Calculated properties

When ordered NiSi0.5Ge0.5 (space group Pmc2_1) is calculated with LDA (remark: doubtful: it includes the strain energy of another functional's geometry), the excess enthalpy over a mechanical mixture of Pnma NiGe and Pnma NiSi is 16.81 meV atom⁻¹.